{"compound": "P at the Σ = 5 (210)[001] symmetric tilt grain boundary in bcc W", "system": "substituted for W, areal solute concentration 1.11 atoms/nm²", "method": "r²SCAN", "min. P-W interatomic distance, d_min [angstrom]": 2.44, "Bader-analysis charge state of the phosphorus solute (negative = electrons gained) [e]": -1.31, "extra boundary-normal displacement of the grains compared with the clean boundary (positive = expansion) [angstrom]": -0.03}